Computed values

- ZnZr$_{4}$N$_{3}$ (P6$_{3}$/mmc): DFT-r2SCAN density 6.94 g/cm³, energy above competing phases 62 meV/atom, cohesive energy 6.33 eV/atom, states at Fermi level 0.41 per eV per atom